First-principles data

CdHg3Zn4Te8 [P3m1]; SevenNet-0 (machine-learned potential); enthalpy of formation: -0.36 eV per atom
NiAs-type platinum monobismuthide; r2SCAN meta-GGA; DOS within ~0.2 eV of EF: 0.452 states/eV per atom; avg. Fermi velocity vF: 9.239 10⁵ m/s; polycrystalline shear modulus in the Voigt-Reuss-Hill approximation: 33.34 GPa; VRH Young's modulus: 91.45 GPa; elastic stiffness c11: 154.1 GPa; elastic stiffness c12: 103.9 GPa
Ga3AlN3P [Imm2], ordered Cm structure with 42% unlike-atom pairs; MACE-MPA-0+D3(BJ) (machine-learned potential); polycrystalline longitudinal sound velocity: 6.263 km s⁻¹; transverse elastic wave velocity in the polycrystal: 3.445 km s⁻¹; Debye temperature from elastic wave velocities: 485.1 K
CrCo2Ir2ZnGa2 [P4mm]; GGA-PBEsol; volume per atom: 12.4 Å3/atom
Co5NiCu [I4mm]; HSE06 hybrid DFT (remark: doubtful: it includes the strain energy of another functional's geometry); enthalpy of formation: -0.05 eV per atom
Sr3MoSe6 [C2/m]; revTPSS (remark: doubtful: a missing or small moment may come from starting with too little spin, or none); DOS within ~0.2 eV of EF: 0.612 states/eV per atom
CdSn2O2Cl2 [C2/m]; rev-vdW-DF2; volume per atom: 21.3 Å3/atom
Fe3AlGe2 [P6/mmm], magnetic ordering: ferromagnetic; rMS-RPBEl (remark: doubtful: it includes the strain energy of another functional's geometry); enthalpy of formation: -0.19 eV per atom
ordered InTe0.5Se0.5, sheet; vdW-DF-cx (remark: doubtful); E_vac − E_VBM: 5.65 eV
Nb7Ir [R-3m]; GGA-PBEsol; elastic stiffness c33: 299.6 GPa; elastic stiffness c44: 81.95 GPa; VRH Poisson's ratio: 0.337; polycrystalline longitudinal sound velocity: 5.462 km s⁻¹; transverse elastic wave velocity in the polycrystal: 2.711 km s⁻¹; Debye temperature from elastic wave velocities: 352.6 K
LiAg2NbSe4 [P-42m]; GGA-PBEsol; softest optical mode frequency at q = 0 (negative if unstable): 43.26 cm^-1; one-third of the trace of the high-frequency dielectric tensor: 5.090; directionally averaged long-wavelength refractive index: 2.256
potassium hexafluorogallate [I4/m], in the K3AlF6 lattice; r2SCAN0; theoretical energy band gap: 9.78 eV
Ca2NiO3Br [P4/nmm]; MN15-L; DOS within ~0.4 eV of EF: 0.260 states/eV per atom; spin polarisation of the electronic states near the Fermi level: 22.80 %; maximum site-projected spin moment: 0.850 μB
Ti2PtNiSi2 [R3m]; WC (remark: doubtful: it includes the strain energy of another functional's geometry); enthalpy of formation: -0.87 eV per atom
palladium monosilicide [Pm-3m], at 3 GPa; HSE12 (remark: doubtful: it includes the strain energy of another functional's geometry); enthalpy relative to the Pnma phase: 295.7 meV/atom
Cu2ZnO4 [Fd-3m]; v2-sregTM; DOS within ~0.4 eV of EF: 0.282 states/eV per atom; spin polarisation of the electronic states near the Fermi level: 56.09 %; maximum site-projected spin moment: 0.952 μB